Calculated properties

| Crystal | Case | Functional | Remark | Bond length O-Zn [Å] | Bond length O-Si (to the adsorbate) [Å] |
|---|---|---|---|---|---|
| bare wurtzite ZnO(10-10) surface | surface O atom (bonded to 2 Zn, and to Si of the adsorbate; 0.2 Å above the adsorbate-free surface's top heavy atom) beside the adsorbed product of the step Si2Cl6 → SiCl3* + SiCl3* (SiCl3 = trichlorosilyl), coverage 0.75 per nm² | r²SCAN+rVV10 | the product may have lower forms | 2.03 | 1.59 |